DFT results

compound	space group	theory	result
orthorhombic OsNbSi	Ima2, orthorhombic	DFT-PBE	calculated band gap 0.00 eV
monoclinic Sc$_2$SbS$_3$I$_3$	P2$_1$/m, monoclinic	hybrid DFT (HSE06)	calculated least direct gap 2.31 eV